Calculated properties

When Sb19Te81 glass is calculated with r2SCAN with HSE06's shift (remark: a learned potential made the glass), the refractive index at a wavelength of 1550 nm is 5.089.
When As12Se88 glass is calculated with r2SCAN with HSE06's shift (remark: a learned potential made the glass), the refractive index at a wavelength of 1550 nm is 2.715.
We ran r2SCAN with HSE06's shift on As45Se18Te37 glass (remark: a learned potential made the glass) and found that its refractive index at a wavelength of 1550 nm is 3.833.
When Ge43Te57 glass is calculated with r2SCAN with HSE06's shift (remark: a learned potential made the glass), the refractive index at a wavelength of 1550 nm is 4.633.